Calculated properties

Formula & Space group & Case & Theory & d_min(F-Cu) [Å] & Displacement of F from the ideal lattice site [Å] \\
\hline
copper & Fm-3m & Al_Cu–F_Cu defect pair, separated by 4.35 Å in a supercell with 108 lattice sites, nominal site-to-site distance 4.37 Å, 1 host atom adjacent to both & r2SCAN meta-GGA & 2.23 & 0.41 \\